Simulation summary

Crystal & Space group & System & Functional & Remark & Result \\
\hline
BeGeAsP(110) surface & Cc & a half layer of As termination above Be, from the bulk band edges & DFT-HSE06 & - & VBM depth below vacuum 5.1 eV \\
zircon-type hafnium silicate & - & Al-on-Si substitution neighboring an Al-on-Si substitution & DFT-r2SCAN & - & binding energy (> 0 is attractive) for Al_{Si}^{0} + Al_{Si}^{0} -> (Al_{Si}-Al_{Si})^{0} 0.02 eV; binding energy (> 0 is attractive) for Al_{Si}^{-1} + Al_{Si}^{-1} -> (Al_{Si}-Al_{Si})^{-2} -0.25 eV \\
TlAlGeS3 & P21/m & vacant Al site, growth conditions most conducive to defect formation & r²SCAN with HSE06 band edges & further charges may be stable & formation energy ΔEf with the Fermi level at the center of the bandgap 0.45 eV \\
chalcopyrite GaAlP2 & - & P self-interstitial & r²SCAN with HSE06 band edges & further charges may be stable & trap level Et − Ev (+2/+3) 0.15 eV; trap depth Ec − Et (+2/+3) 2.13 eV; trap level Et − Ev (+1/+2) 0.20 eV; trap depth Ec − Et (+1/+2) 2.08 eV; trap level Et − Ev (0/+1) 0.83 eV; trap depth Ec − Et (0/+1) 1.46 eV \\
Ta2Pt3S8 & Pbam & neutral vacant Ta site, Ta-rich limit & DFT-r2SCAN & - & formation energy before relaxation 8.08 eV; ΔM_net 1 μB \\
3C-silicon carbide & F-43m & Cr-on-Si substitution & r²SCAN with HSE06 band edges & - & unpaired-electron count n_unp at a net charge of +2 0.00; unpaired-electron count n_unp at a net charge of +1 1; unpaired-electron count n_unp at a net charge of 0 2 \\
α-quartz germania & - & B-on-Ge substitution & PBE0 & - & trap level Et − Ev (−1/0) 2.41 eV \\
K3P6N11 & P4132 & N self-interstitial & r²SCAN with HSE06 band edges & - & unpaired-electron count n_unp at a net charge of +2 1; unpaired-electron count n_unp at a net charge of +1 0.00; unpaired-electron count n_unp at a net charge of 0 1; unpaired-electron count n_unp at a net charge of -1 0.00; unpaired-electron count n_unp at a net charge of -3 0.00 \\
indium antimonide (InSb) & - & Zr-on-In substitution, growth conditions most conducive to defect formation & r²SCAN+rVV10 with HSE06 band edges & further charges may be stable & defect formation energy ΔHD,q (q = +1, EF = EV) 1.57 eV; defect formation energy ΔHD,q (q = 0, EF = EV) 1.93 eV \\
CuGaTeS(110) surface & Cc & Te termination above Ga, from the bulk band edges & DFT-r2SCAN & - & VBM depth below vacuum 4.9 eV \\
Cs5U2S4ICl8 & Immm & neutral Cs vacancy, site 2a at 0 0 0, Cs-rich & r²SCAN+rVV10 & - & formation enthalpy 4.0 eV \\
cubic KY3F10 & - & Zr-on-Y substitution, growth conditions most conducive to defect formation & r²SCAN with HSE06 band edges & further charges may be stable & formation energy ΔEf with the Fermi level at the center of the bandgap -1.96 eV \\
BS2 & P21/c & B vacancy, site 4e at 0.02 0.13 0.25 & r²SCAN+rVV10 with HSE06 band edges & - & trap level Et − Ev (0/+1) 0.29 eV; trap depth Ec − Et (0/+1) 2.97 eV; trap level Et − Ev (−1/0) 1.42 eV; trap depth Ec − Et (−1/0) 1.84 eV \\
beta-tin tetraborate & - & Ge-on-B substitution, crystallographic site 4b, atomic coordinates (0.12, 0.67, 0.45) & r²SCAN with HSE06 band edges & further charges may be stable & emission bandwidth at 300 K for hole capture by a center of charge -1 0.70 eV \\
Ga5As3Se3 & Pmm2 & - & r²SCAN+rVV10 with HSE06 band edges & - & p-type doping limit above the VBM 0.03 eV; n-type Fermi-level limit below the conduction band edge 0.20 eV \\
In2TeSe2 & I41md & Co-on-In substitution & r²SCAN+rVV10 with HSE06 band edges & - & unpaired-electron count n_unp at a net charge of -1 3 \\
Na3Cd2AsO6 & C2/m & vacant O site, Wyckoff position 4i (0.29, 0, 0.7), at the chemical potential limit that most favours the defect & r²SCAN with HSE06 band edges & further charges may be stable & formation energy ΔEf with the Fermi level at the center of the bandgap 0.32 eV \\
Ti2Pd2AlSb & I-42d & N-on-Sb substitution & r²SCAN with HSE06 band edges & further charges may be stable & unpaired-electron count n_unp at a net charge of 0 0.00; unpaired-electron count n_unp at a net charge of -1 1 \\
Zr5GaSn3(10-11) surface & P63/mcm & a half layer of Zr2Ga termination above Sn & DFT-r2SCAN & - & direction-averaged surface stress (tensile positive) 1.4 N/m \\
GaTa4Se8 & F-43m & (100) surface, ending in 4 Se over 2 Ta & DFT-r2SCAN & - & Δz of surface Se (positive away from the slab center) 0.06 Å \\
Ca3Au(100) surface & Pnma & 2 Ca termination above Au & DFT-r2SCAN & - & surface energy per unit area 0.6 J/m^2 \\
CaMg2Ga(010) surface & Cmcm & Ca termination above 2 Mg & DFT-r2SCAN & - & Δz of surface Ca (positive away from the slab center) -0.16 Å \\
wolframite-type MgMoO4 & P2/c & Mg vacancy & r²SCAN with HSE06 band edges & further charges may be stable & trap level Et − Ev (+3/+4) 0.11 eV; trap depth Ec − Et (+3/+4) 3.83 eV; trap level Et − Ev (+2/+3) 0.86 eV; trap depth Ec − Et (+2/+3) 3.09 eV; trap level Et − Ev (−2/+2) 1.40 eV; trap depth Ec − Et (−2/+2) 2.54 eV \\
Sr2Ni4InSb3(001) surface & P-4m2 & a half layer of Sr termination above Ni & DFT-r2SCAN & - & WF 2.3 eV \\